* Ag2GaBO4 (space group I-4, No. 82), (100) facet, 12.1 Å thick film: r2SCAN E_vac − E_CBM 4.6 eV
* FeGe3 (space group P-1, No. 2), neutral missing germanium atom (v(Ge)) (site 2 of 3), 32-atom simulation cell: PBEsol (remark: doubtful) net spin magnetisation per cell 0.170 Bohr magnetons, maximum atom-resolved spin moment 0.025 Bohr magnetons